Calculated properties

1. monoclinic Cu-Zn-Ga compound CuZn₅Ga (space group #15): r²SCAN electrons per atom (filled shells, Ga 4p) 3.0, band centre from the Fermi level (filled shells, Ga 4p) -3.89 eV
2. YbBr3 (space group C2/m): r²SCAN+rVV10 electrons per atom (filled shells, Yb 5d) 1.9, electrons per atom (filled shells, Yb 4f) 13.2, band centre from the valence band top (filled shells, Yb 4f) -1.58 eV, electrons per atom (filled shells, Br 4p) 5.3, band centre from the valence band top (filled shells, Br 4p) -1.36 eV
3. orthorhombic La₃Sb₂S (space group #71): r²SCAN+rVV10 electrons per atom (filled shells, La 5d) 2.0, electrons per atom (filled shells, La 4f) 0.2, band centre from the Fermi level (filled shells, La 4f) -2.03 eV, electrons per atom (filled shells, Sb 5s) 1.5, band centre from the Fermi level (filled shells, Sb 5s) -9.15 eV, electrons per atom (filled shells, Sb 5p) 3.7
4. BaNi5Si2 (space group Immm): r²SCAN electrons per atom (filled shells, Ba 5p) 5.9, band centre from the Fermi level (filled shells, Ba 5p) -13.21 eV, electrons per atom (filled shells, Ni 3d) 8.9, band centre from the Fermi level (filled shells, Ni 3d) -2.01 eV, electrons per atom (filled shells, Si 3p) 3.3, band centre from the Fermi level (filled shells, Si 3p) -4.05 eV
5. tetragonal Ta-Rh-Sn compound TaRh₉Sn₂ (space group #123): r²SCAN electrons per atom (filled shells, Sn 5p) 2.5, band centre from the Fermi level (filled shells, Sn 5p) -4.27 eV
6. monoclinic strontium silver tin fluoride SrAg₂SnF₈ (space group #10): r²SCAN electrons per atom (filled shells, Ag 4d) 10, band centre from the valence band top (filled shells, Ag 4d) -0.93 eV, electrons per atom (filled shells, Sn 5s) 0.5, band centre from the valence band top (filled shells, Sn 5s) -8.41 eV, electrons per atom (filled shells, Sn 5p) 0.7, band centre from the valence band top (filled shells, Sn 5p) -6.15 eV
7. LaBi2Cu2O4Te2 (space group I4/mmm): r²SCAN+rVV10 electrons per atom (filled shells, Bi 6p) 1.5, band centre from the Fermi level (filled shells, Bi 6p) -4.83 eV, electrons per atom (filled shells, Cu 3d) 9.8, band centre from the Fermi level (filled shells, Cu 3d) -2.68 eV, electrons per atom (filled shells, O 2p) 4.9, band centre from the Fermi level (filled shells, O 2p) -3.68 eV
8. Mn3Ni7Ge2 (space group I4/mmm): r²SCAN electrons per atom (filled shells, Mn 3d) 5.7, band centre from the Fermi level (filled shells, Mn 3d) -3.05 eV, electrons per atom (filled shells, Ni 3d) 8.9, band centre from the Fermi level (filled shells, Ni 3d) -2.39 eV, electrons per atom (filled shells, Ge 4s) 1.5, band centre from the Fermi level (filled shells, Ge 4s) -10.10 eV
9. La2RuGe3 (space group Fmmm): r²SCAN electrons per atom (filled shells, Ge 4s) 1.3, band centre from the Fermi level (filled shells, Ge 4s) -8.67 eV, electrons per atom (filled shells, Ge 4p) 2.8, band centre from the Fermi level (filled shells, Ge 4p) -2.85 eV
10. hexagonal Hf-V-Ru compound Hf₂V₃Ru (space group #194): r²SCAN electrons per atom (filled shells, Hf 5d) 3.1, band centre from the Fermi level (filled shells, Hf 5d) -1.56 eV, electrons per atom (filled shells, V 3d) 3.9, band centre from the Fermi level (filled shells, V 3d) -1.36 eV, electrons per atom (filled shells, Ru 4d) 7.3, band centre from the Fermi level (filled shells, Ru 4d) -2.90 eV
11. monoclinic Ti-Ta-Rh compound Ti₂Ta₃Rh (space group #12): r²SCAN electrons per atom (filled shells, Ti 3d) 2.8, band centre from the Fermi level (filled shells, Ti 3d) -1.52 eV, electrons per atom (filled shells, Ta 5d) 4.1, band centre from the Fermi level (filled shells, Ta 5d) -1.90 eV, electrons per atom (filled shells, Rh 4d) 8.2, band centre from the Fermi level (filled shells, Rh 4d) -3.36 eV
12. tetragonal sodium actinium titanium oxide NaAcTiO₄ (space group #129): r²SCAN electrons per atom (filled shells, O 2p) 4.9, band centre from the valence band top (filled shells, O 2p) -1.88 eV